First-principles data

| Crystal | Symmetry | Theory | Remark | Static dielectric constant |
|---|---|---|---|---|
| CdSc2S4 | Fd-3m | DFT (PBEsol) | doubtful | 16.5 |